Calculated properties

[DFT-PBEsol] tetragonal Ba2ScAsS2O4 (space group I4/mmm) (remark: doubtful: the cell and its end members may not have kept one structure): Ba2ScAsO6–Ba2ScAsS6 mixing energy (Fm-3m endmembers as reference) = 245.0 meV per atom
[DFT-PBEsol] Ba2ScAsS3O3 (space group Fmm2) (remark: doubtful: the cell and its end members may not have kept one structure): Ba2ScAsO6–Ba2ScAsS6 mixing energy (Fm-3m endmembers as reference) = 165.1 meV per atom